1. tetragonal Zn2AsBr [No. 122]: DFT-HSE06 calculated band gap 2.2 eV
2. orthorhombic NaAlI4 [No. 62]: r2SCAN+rVV10 electron DOS effective mass 2.9 m_0, effective conduction band density of states (300 K) 1.3e+20 cm^-3, energy offset of the second conduction band from the first 0.00 eV, hole effective mass 2.2 m_0, DOS effective mass m*_DOS (holes) 2.4 m_0, 300 K effective density of valence-band states NV 9.5e+19 cm^-3
3. trigonal SrCrAsO6 [No. 149]: r2SCAN+U Cr NQCC (absolute value) 37.2 MHz, highest Cr NQR frequency 18.6 MHz, electric field gradient Vzz at As 0.06 ×10²¹ V/m², EFG asymmetry parameter η at the As site 0.00, As NQCC (absolute value) 0.454 MHz, highest As NQR frequency 0.227 MHz
4. trigonal ZnPt2O6 [No. 162]: DFT-r2SCAN Pt local moment 0.25 μB, O local moment 0.22 μB
5. tetragonal Y2PdAl [No. 123]: DFT-r2SCAN ratio of absorption cross-section to particle volume for a small sphere suspended in water at wavelengths of 400 to 700 nm 20 μm²/μm³, ratio of absorption cross-section to particle volume for a small sphere suspended in water at wavelengths of 700 to 1350 nm 8.4 μm²/μm³
6. orthorhombic K4VP2S9 [No. 33]: r2SCAN+rVV10 E above hull 0.0 meV/atom, cohesive energy 3.79 eV atom⁻¹, mass per unit volume 2.25 g cm⁻³
7. monoclinic Zn2Sn2SbP3 [No. 5]: r2SCAN+rVV10 splitting of the top two valence bands 0.04 eV
8. cubic InZr4S8 [No. 216]: DFT-r2SCAN E_f -1.6 eV atom⁻¹
9. monoclinic K2Dy2USe6 [No. 12]: r2SCAN+rVV10 total mag. moment w/o 4f contribution 0.00 μB per formula unit
10. monoclinic Tl3PmBi2S6 [No. 12]: DFT-HSE06 (remark: 4f levels left out) calculated minimum direct band gap 1.96 eV
11. monoclinic Ca2TeO5 [No. 15]: DFT-r2SCAN ratio of bulk to shear moduli (K/G) 1.81, longitudinal wave velocity 6.40 km/s, S-wave velocity VS 3.61 km/s, mean sound velocity vm 4.02 km/s, θD 511 K, theoretical minimum κL 1.4 W/m-K
12. orthorhombic Ba2YInTe5 [No. 36]: r2SCAN+rVV10 shifted to the HSE06 gap refractive index at 589 nm for light polarized along a 3.19, b-axis refractive index at 589 nm 2.93, refractive index along the c axis at 589 nm 3.23